Computed values

Compound & Space group & System & Theory & Remark & Result \\
\hline
BiNd₃O₄Cl₄ & #25 & temperature: 300, mass of: Bi, mass: 90.0 & Boltzmann equation in r2SCAN, with Bi's mass set to 90 & - & average lattice thermal conductivity at 300 K (BTE, r2SCAN) with the atomic mass of one element changed 4.21 W m-1 K-1; phonon thermal conductivity κph in the highest-κ direction at 300 K, from the Boltzmann equation with r2SCAN and a modified mass for one element 6.23 W m-1 K-1; lattice thermal conductivity along the least conductive direction at 300 K (BTE, r2SCAN, one element's atomic mass modified) 1.35 W m-1 K-1; ratio of maximum to minimum directional lattice thermal conductivity at 300 K from the Boltzmann transport equation with r2SCAN and an altered atomic mass for one element 4.60; r2SCAN BTE isotope-pure κph at T = 300 K, averaged over directions, with one element assigned a different mass 4.26 W m-1 K-1; r²SCAN BTE mode-averaged phonon linewidth normalized by frequency at 300 K with mass substitution on one element 1.76 % \\
SnTiCa₂Si₂O₁₀ & #2 & temperature: 300, mass of: Sn, mass: 300.0 & Boltzmann equation in r2SCAN, with Sn's mass set to 300 & - & average lattice thermal conductivity at 300 K (BTE, r2SCAN) with the atomic mass of one element changed 2.62 W m-1 K-1; phonon thermal conductivity κph in the highest-κ direction at 300 K, from the Boltzmann equation with r2SCAN and a modified mass for one element 2.87 W m-1 K-1; lattice thermal conductivity along the least conductive direction at 300 K (BTE, r2SCAN, one element's atomic mass modified) 2.22 W m-1 K-1; ratio of maximum to minimum directional lattice thermal conductivity at 300 K from the Boltzmann transport equation with r2SCAN and an altered atomic mass for one element 1.29; r2SCAN BTE isotope-pure κph at T = 300 K, averaged over directions, with one element assigned a different mass 2.64 W m-1 K-1; r²SCAN BTE mode-averaged phonon linewidth normalized by frequency at 300 K with mass substitution on one element 4.20 % \\
BaSb2O6 & P-31m & temperature: 300, mass of: Ba, mass: 40.1 & Boltzmann equation in r2SCAN, with Ba's mass set to 40.1 & - & average lattice thermal conductivity at 300 K (BTE, r2SCAN) with the atomic mass of one element changed 10.09 W m-1 K-1; phonon thermal conductivity κph in the highest-κ direction at 300 K, from the Boltzmann equation with r2SCAN and a modified mass for one element 12.90 W m-1 K-1; lattice thermal conductivity along the least conductive direction at 300 K (BTE, r2SCAN, one element's atomic mass modified) 4.47 W m-1 K-1; ratio of maximum to minimum directional lattice thermal conductivity at 300 K from the Boltzmann transport equation with r2SCAN and an altered atomic mass for one element 2.89; r2SCAN BTE isotope-pure κph at T = 300 K, averaged over directions, with one element assigned a different mass 10.13 W m-1 K-1; r²SCAN BTE mode-averaged phonon linewidth normalized by frequency at 300 K with mass substitution on one element 1.06 % \\
GaY₂Te & #166 & temperature: 300, mass of: Te, mass: 300.0 & Boltzmann equation in r2SCAN, with Te's mass set to 300 & without scattering by electrons; metallic, and in good metals electrons carry most of the heat; the lattice part leaves out scattering by electrons, so may be too high & average lattice thermal conductivity at 300 K (BTE, r2SCAN) with the atomic mass of one element changed 4.50 W m-1 K-1; phonon thermal conductivity κph in the highest-κ direction at 300 K, from the Boltzmann equation with r2SCAN and a modified mass for one element 5.07 W m-1 K-1; lattice thermal conductivity along the least conductive direction at 300 K (BTE, r2SCAN, one element's atomic mass modified) 4.21 W m-1 K-1; ratio of maximum to minimum directional lattice thermal conductivity at 300 K from the Boltzmann transport equation with r2SCAN and an altered atomic mass for one element 1.20; r2SCAN BTE isotope-pure κph at T = 300 K, averaged over directions, with one element assigned a different mass 4.61 W m-1 K-1; κph,a (300 K, r2SCAN BTE, modified mass for one atomic species) 4.21 W m-1 K-1 \\